Simulation summary

Cd2 Po1 S1 (110) surface (I-42d), t_film = 4.4 Å by PBEsol → E_vac − E_CBM 3.59 eV
Ge2 Hf1 O8 Sn1 (010) surface (Imm2), t_film = 9.9 Å by r²SCAN+D3(BJ) → E_vac − E_CBM 5.10 eV
hafnium pentatelluride, isolated sheet by TASK (remark: doubtful) → E_vac − E_CBM 3.93 eV
gallium antimonide (11-20) surface (R-3m), t_film = 8.7 Å by r²SCAN+SOC → E_vac − E_CBM 4.15 eV; vs observed: GaSb (cubic, F-43m): electron affinity = 4.06 eV (300 K)
Au1 P1 Sr1 (100) surface (Cmc21), t_film = 12.0 Å by r2SCAN → E_vac − E_CBM 3.48 eV
Ca3 N3 Ta1 (001) surface (Cmcm), t_film = 7.6 Å by HSE06 → E_vac − E_CBM 2.83 eV
Cd1 F6 Mg1 Rb2 (110) surface (Fm-3m), t_film = 9.0 Å by PBEsol → E_vac − E_CBM 4.08 eV
ScIn2AlN4 (I-4), (100) surface, 12.0 Å film by MS0 → E_vac − E_CBM 4.94 eV
As1 Ga1 In1 N1 (11-20) surface (R3m), t_film = 5.6 Å by r2SCAN → E_vac − E_CBM 4.56 eV
Au1 Ba2 Br1 O2 (11-20) surface (R-3m), t_film = 6.4 Å by r²SCAN+D4 → E_vac − E_CBM 1.49 eV
La2 S1 Te2 (110) surface (Cmc21), t_film = 8.7 Å by N12-SX → E_vac − E_CBM 3.36 eV
calcium peroxide (010) surface (C2/c), t_film = 3.5 Å by HSE06 → E_vac − E_CBM 1.65 eV
Ca1 Cd1 H1 P1 (11-20) surface (P63mc), t_film = 10.5 Å by PBEsol → E_vac − E_CBM 3.05 eV
Se1 Si2, isolated sheet by HSE06 → E_vac − E_CBM 4.51 eV
As3 B1 Ga2 (100) surface (I-4m2), t_film = 3.8 Å by PBEsol → E_vac − E_CBM 3.85 eV
Ag1 Al1 Mg2 S4 (100) surface (I-42m), t_film = 5.7 Å by HSE12s → E_vac − E_CBM 4.26 eV
Cd3 Hg2 S2 Te3 (11-20) surface (R3m), t_film = 6.6 Å by PBEsol → E_vac − E_CBM 4.18 eV
Lu1 O4 Y1, film with its surfaces parallel to the (010) planes, around 7 Å in thickness, indices relative to the ordered structure's axes, outermost Lu exchanged for La by LDA → E_vac − E_CBM 1.43 eV
As1 Br1 S1 (P21/m), isolated sheet, 2-layer stack by TASK → E_vac − E_CBM 4.38 eV
Ag2 K1 P1 Se4 (100) surface (I-42m), t_film = 6.8 Å by r²SCAN+rVV10 → E_vac − E_CBM 3.40 eV
Ge3 S2 Se2 Sn1 (11-20) surface (R3m), t_film = 3.9 Å by HSE06 → E_vac − E_CBM 3.64 eV
Bi1 O3 Rh1 (001) surface (Pnma), t_film = 10.6 Å by r2SCAN (remark: doubtful: the cells may differ in a second way, such as a distortion that only some of them made, so their differences needn't come from the stated change) → E_vac − E_CBM 4.31 eV
Y2Zr2O7 (C2/m), (010) surface, 9.4 Å film by HSE12 → E_vac − E_CBM 1.58 eV
Ba1 Bi2 O6 (010) surface (Fddd), t_film = 6.1 Å by HSEsol → E_vac − E_CBM 4.57 eV
Bi1 S3 Sc1 (100) surface (P21/m), t_film = 12.2 Å by BEEF-vdW → E_vac − E_CBM 5.98 eV
Sn2ZnO3 (Pmn21), sheet, 2 layers by r²SCAN+D3(BJ) → E_vac − E_CBM 3.15 eV
At2 Pb1 (R-3m), isolated sheet, 2-layer stack by rVV10 → E_vac − E_CBM 4.16 eV
O6 Pt1 Sr2 Ti1 (100) surface (I4/m), t_film = 11.0 Å by HSE06 → E_vac − E_CBM 4.33 eV
strontium lanthanum gallate (100) surface (I4mm), t_film = 5.8 Å by r2SCAN → E_vac − E_CBM 1.77 eV
Cd1 Ga1 Sb1 Te1 (11-20) surface (R3m), t_film = 4.4 Å by r2SCAN → E_vac − E_CBM 3.56 eV
ordered In0.5Al0.5Sb (100) surface (P-4m2), t_film = 6.7 Å by r2SCAN → E_vac − E_CBM 4.61 eV
As1 Ba2 Mg1 Sb1 (100) surface (Cmc21), t_film = 7.1 Å by HISS+SOC → E_vac − E_CBM 2.87 eV